First-principles data

formula, symmetry, system, functional, result
Ca₄PdAu, "C2/c, No. 15", -, DFT-r2SCAN, density of electronic states at ε_F 0.53 per eV per atom
Tl₂NiCl₅, "P4/mmm, No. 123", -, r2SCAN+U+rVV10, Tl 6s electron count per atom (filled states) 2.0; occupied Tl 6s band centre relative to the VBM -2.73 eV; Tl 6p electron count per atom (filled states) 0.7; Ni 3d electron count per atom (filled states) 8.3; occupied Ni 3d band centre relative to the VBM -3.42 eV; Cl 3p electron count per atom (filled states) 5.4
Cs₂NaRh₃F₁₂, "R-3m, No. 166", -, DFT-r2SCAN, principal component of the electric field gradient at the cesium site -0.81 ×10²¹ V/m²; (V_xx − V_yy)/V_zz at the Cs site 0.00; absolute value of the nuclear quadrupole coupling constant of cesium 0.067 MHz; position of the highest-frequency peak in the cesium NQR spectrum 0.014 MHz; principal component of the electric field gradient at the sodium site 0.21 ×10²¹ V/m²; (V_xx − V_yy)/V_zz at the Na site 0.00
Tl₂Ba₂O₅, "Pnma, No. 62", -, DFT-r2SCAN, O 2p electron count per atom (filled states) 5.1; occupied O 2p band centre relative to the VBM -2.04 eV
magnesium gallium sulfide, "R-3m, No. 166", -, r2SCAN+rVV10, rigidity modulus 24.4 GPa; E 61.5 GPa; Poisson's ratio (μ) 0.26; volumetric mass density 3.36 g/cc; bulk modulus 38.6 GPa; A^U 1.5
W₂NiB₂, "Immm, No. 71", -, DFT-r2SCAN, W 5d partial density of states at the Fermi level per eV per W atom 0.46; Ni 3d partial density of states at the Fermi level per eV per Ni atom 0.35; B 2p partial density of states at the Fermi level per eV per B atom 0.065
ScNbCo₂Bi₂, "Pmn2₁, No. 31", -, r2SCAN shifted to the HSE06 gap, RI (long-wavelength limit) 4.38; electronic part of the relative permittivity (ε_el) 19.2; optical constant n at 589 nm 6.58; Δn (long-wavelength limit) 0.043; Δn(589 nm) 0.060; direct absorption onset at α = 1 μm⁻¹ 1.59 eV
Au7ZnAl2, I4/mmm, -, DFT-r2SCAN, "mean ε2 over 800–2500 nm (interband only, no Drude term) 51"
FrTlF₃, "Fm-3m, No. 225", -, DFT-r2SCAN, electronic band gap at the r2SCAN level without SOC 2.70 eV
NiPd₂Au, "P4/mmm, No. 123", -, DFT-r2SCAN, size of the spin moment per nickel atom with spin-orbit interaction included 1.00 μ_B
Ac2CrTeO8, P-1, -, DFT-r2SCAN, electron effective mass along a direction 16° from the reciprocal axis c* 8.2 mₑ; electron effective mass along a direction 14° from [100] 30 mₑ
Nb₅GaSn₂, "I4/mcm, No. 140", Sn-119 Moessbauer spectrometry, DFT-r2SCAN, tin isomer shift referenced to SnO₂ or CaSnO₃ 1.55 mm/s; ΔE_Q(Sn) -0.87 mm/s; principal component of the electric field gradient at the tin site 10.5 ×10²¹ V/m²; (V_xx − V_yy)/V_zz at the Sn site 0.09
barium tetrafluoroborate, "C2/m, No. 12", -, r2SCAN shifted to the HSE06 gap, direct absorption onset at α = 1 μm⁻¹ 10.96 eV; computed offset of the absorption onset above the band gap 0.34 eV; direct absorption onset at α = 10 μm⁻¹ 11.48 eV; direct optical absorption coefficient α at λ = 589 nm 0.00 per μm; theoretical maximum power conversion efficiency of a 0.5 μm thick solar cell from direct absorption 0.0 %
Li4ZrS4, C2/m, -, DFT-r2SCAN, energy spacing of the two uppermost valence bands 0.34 eV
HfRuGa₅, "P4/mmm, No. 123", -, DFT-r2SCAN, rigidity modulus 49.7 GPa; E 131 GPa; Poisson's ratio (μ) 0.32; volumetric mass density 8.93 g/cc; bulk modulus 122 GPa; A^U 0.61
CuFe2Rh3S8, R3m, -, DFT-r2SCAN, effective DOS N_v (T = 300 K) 2.5e+20 cm^-3; valence-band separation E_v1 − E_v2 within the VBM spin channel 0.00 eV; absolute VBM↑–VBM↓ separation 0.22 eV